## H at the [001] Σ13 (320) symmetric tilt grain boundary in fcc Cu, 1 solute atom per 0.69 nm²
DFT-r2SCAN results
remark: not checked against measurements
solute segregation energy at the fracture surface, lowest-energy site of both surfaces, relative to an interstitial site in bulk Cu (negative means attraction to the surface): -0.72 eV